First-principles data

crystal & symmetry & case & theory & ΔHf [eV per atom] & experimental value \\
\hline
AgCl₂Cs & P4/nmm & - & r2SCAN & -1.46 & - \\
SrTa₂O₆ (strontium metatantalate) & P4/mmm & - & r²SCAN+U & -3.37 & - \\
FeLi₂O₆Sb & R3 & - & r²SCAN+U & -1.65 & - \\
LiOH·H₂O & Cm & - & r²SCAN+rVV10 & -1.31 & LiOH(H2O) (C2/m): formation enthalpy = -790.5 kJ/mol (298 K) \\
cubic cesium lithium molybdate & - & - & HSE06 & -2.19 & - \\
BeGe₂Mn₃V₃ & P-62m & - & r2SCAN & -0.27 & - \\
Ge₃IrP₃ & Cm & - & r2SCAN & -0.36 & - \\
pyrochlore lutetium hafnate & Fd-3m & - & r2SCAN & -3.76 & - \\
MnCrVO4 & Imma & - & r2SCAN & -2.41 & - \\
OsSiTiV & F-43m & - & PBE & -0.50 & - \\
Cl₃CrRb & C2/c & - & r2SCAN & -1.78 & - \\
Fe₂Li₃O₈V₃ & P-1 & - & r²SCAN+U & -2.20 & - \\
LaPdSb & P6₃/mmc & no spin & PBE & -1.13 & - \\
BiO₄Y & P2/c & - & r2SCAN & -2.21 & - \\
Ba8Ni & I-4m2 & - & r2SCAN & 0.02 & - \\
H₂Lu₂SeTe & P3m1 & - & r2SCAN & -1.34 & - \\
BaMn₃P₃ & Pmm2 & - & r2SCAN & -0.73 & - \\
BaCsIr & Pnma & - & PBE & 0.25 & - \\
FeHgS₂ & I-42d & - & r2SCAN & -0.35 & - \\
NaSbO3 & Fd-3m & - & PBEsol & -1.62 & - \\
Rb2AgF4 & Cmce & - & r2SCAN & -2.31 & - \\
Ba2CdScTe4I & Cmc21 & - & r2SCAN & -1.55 & - \\
FeLaNa₂O₆ & P2₁/m & - & r²SCAN+U & -1.80 & - \\
AuInSn & F-43m & - & r2SCAN & -0.19 & - \\
hexagonal CrH & P63/mmc & - & PBE & -0.01 & formation enthalpy = -6 kJ/mol (298 to 423 K) \\
K₃FeO₄ (potassium ferrate(V)) & I-42m & - & r²SCAN+rVV10 & -1.56 & - \\
GaIO & P4/nmm & - & r²SCAN+D4 & -1.28 & - \\
BaFeO3 & C2/m & - & r²SCAN+U & -2.12 & - \\
AsCo₃Mn₂ & P-3m1 & - & r2SCAN & -0.21 & - \\
Rb2CuTaS4 & C2 & - & r²SCAN+rVV10 & -1.27 & - \\
MoRhP & P-62m & - & PBE & -0.60 & - \\
Mg3B2N4 & P42/nnm & - & r2SCAN & -0.99 & - \\